Simulation summary

Q: What does an estimate of the branch point (r2SCAN) give for BeCa2N2 [I4/mmm]?
A: The branch-point energy EBP above the valence-band edge is 0.85 eV.

Q: What does an estimate of the branch point (r2SCAN+rVV10) give for NiCd2TeO6 [P2_1/c] (remark: by a rule for s and p bands)?
A: The branch-point energy EBP above the valence-band edge is 2.07 eV.

Q: What does an estimate of the branch point (r2SCAN+rVV10) give for chalcopyrite copper aluminum telluride (remark: by a rule for s and p bands)?
A: The branch-point energy EBP above the valence-band edge is 0.64 eV.

Task: estimate the an estimate of the branch point (r2SCAN+rVV10) result for AlZnBS4 [I-4].
Answer: branch-point energy EBP above the valence-band edge 1.58 eV